DFT results

When CSi3 (P-4m2) is calculated with BLYP, the average DOS within approximately ±0.4 eV of the Fermi level is 0.096 states/eV per atom. We ran r²SCAN on ordered Sn0.6Ge0.4(1 0 0) (P4/mbm, no. 127) (8.0 Å thin film) and found that its WF is 4.2 eV. We ran MACE-MPA-0 (machine-learned potential) on the (100) surface of PdNiSi2 (Pmn21) (6.8 Å film) and found that its surface energy is 1.5 J/m^2. We ran MACE-MPA-0 (machine-learned potential) on ordered CdSe0.75S0.25 (Pm-3m, no. 221) and found that its atomic volume is 23 Å3/atom. We ran HSE06@PBE on a sheet of ordered In0.5Ga0.5Se (P63mc, no. 186) (number of layers: 4) (remark: doubtful) and found that its E_vac − E_VBM is 5.4 eV. We ran PBE on TiSiC2 (P63mc, no. 186) (remark: without LO-TO splitting) and found that its highest optical phonon frequency at Γ is 784 cm-1. We ran SevenNet-l3i5 (machine-learned potential) on CoAgAl4(11-20) (R-3m, no. 166) (4.1 Å thin film) and found that its surface energy is 1.2 J/m^2. We ran PBEsol on AlN(10-10) (10.8 Å thin film) and found that its theoretical minimum direct band gap is 2.764 eV. Measurements on bulk AlN (wurtzite, P63mc) find a band gap of 6.28 eV (300 K). We ran PBE on SnSiC2 (Cm) and found that its atomic volume is 13 Å3/atom. When the (100) surface of GaPO4 (I-4) (7.4 Å film) is calculated with PBE, the E_vac − E_VBM is 8.5 eV. When a (110) film of SiO2 (ca. 9 Å thick) is calculated with RPBE, the E_vac − E_VBM is 7.6 eV. We ran PBE+D3 on a neutral Sb vacancy in InSb (32-atom supercell) (remark: doubtful) and found that its total magnetization of the cell is 0.173 μB and its maximum local spin moment is 0.029 μB. When TiTaSi4 (Amm2, no. 38) is calculated with PBE (remark: doubtful: it includes the strain energy of another functional's geometry), the formation energy from the elements is -0.4 eV atom⁻¹. When ordered SnS0.5Se0.5(11-20) (R-3m, no. 166) (8.3 Å thin film) is calculated with optB88-vdW (remark: doubtful: it includes the strain energy of another functional's geometry), the surface energy is 0.4 J/m^2. We ran r²SCAN on ordered NbAs0.25P0.75 (Cm, no. 8) and found that its atomic volume is 16 Å3/atom. When the (11-20) surface of ZrNbCN (R3m) (4.8 Å film) is calculated with r²SCAN (remark: doubtful), the average DOS within approximately ±0.2 eV of the Fermi level is 0.415 states/eV per atom. We ran MACE-MPA-0 (machine-learned potential) on B8AsP3Sb4 (I-4m2) and found that its bulk modulus is 132 GPa. When neutral Ge on the Sn site (4-fold site) in Sn2Si3C2Ge3 (Cm, no. 8) (30-atom supercell) is calculated with LDA, the average DOS within approximately ±0.4 eV of the Fermi level is 0.154 states/eV per atom. We ran PBE on ordered Sc0.6Ga0.4N (C2/m, no. 12) and found that its Ga–neighbour distance averaged over the 6 closest atoms is 2.195 Å. We ran PBEsol on ordered Mg0.25Cd0.75O(0 1 0) (Amm2, no. 38) (8.7 Å thin film) and found that its surface energy is 2.0 J/m^2. We ran PBE on AgCu4Al5 (C2/m, no. 12) and found that its lattice parameter a is 12.36 Å, its b is 4.120 Å and its c is 7.114 Å. We ran PBE on B2 BeCo(1 1 0) (5.5 Å thin film) and found that its WF is 5.0 eV. We ran rev-vdW-DF2 on a neutral Pt vacancy (next to 6 S) in SnPt2S3Se3 (P3m1, no. 156) (36-atom cell, chemical potentials of the pure elements) and found that its ΔE_f is 3.9 eV. We ran PBEsol on a neutral B vacancy in alpha-LiBO2 (32-atom cell, chemical potentials of the pure elements) and found that its ΔE_f is 9.1 eV. We ran PBEsol on PtAu2Ga3 (C2, no. 5) (remark: doubtful: the cell and its end members may not have kept one structure) and found that its AuGa–PtGa mixing energy (Amm2 endmembers as reference) is 15.43 meV atom⁻¹. When a sheet of WTeS (C2/m, no. 12) (1L) is calculated with PBE, the E_vac − E_VBM is 4.7 eV. We ran PBEsol on In3GaAs2P2 (Amm2, no. 38) and found that its bulk modulus is 63 GPa. When MnFe3 (Cmmm, no. 65) is calculated with PET-OMat-S (machine-learned potential) (remark: without LO-TO splitting), the highest optical phonon frequency at Γ is 307 cm-1. We ran PBEsol on ordered In0.5Sc0.5N(11-20) (P3m1, no. 156) (3.5 Å thin film) and found that its surface energy is 1.4 J/m^2. We ran PBEsol on InTe(1 1 0) (C2/m, no. 12) (8.3 Å thin film) and found that its electron affinity (EA) is 4.8 eV. We ran PBE on a sheet of ordered Sn0.5Ge0.5Se (Pmc21, no. 26) (1L) and found that its theoretical band gap is 1.0 eV. We ran MACE-MPA-0 (machine-learned potential) on TiNb2MnP2 (Pmn21) and found that its atomic volume is 14 Å3/atom.